DFT results

HSE06 predicts that an O vacancy near the interface of SiO2 on Si-strained Si0.75Ge0.25(110) (distance to interface 2 = 5.5 Å, in a-SiO2, Si coordination number 2) (remark: one site in one model; shallow levels aren't counted) has a stable charge across the gap of Si0.75Ge0.25 of 0.00 e.

r2SCAN predicts that In on Si's site with added H near the interface of HfO2/SiO2 on Si0.75Ge0.25(001) strained to Si (3.0 Å into the Si0.75Ge0.25 from interface 1, its upper (001) face against SiO2) (remark: one site in one model; shallow levels aren't counted) has a stable charge across the gap of Si0.75Ge0.25 of 0.00 e.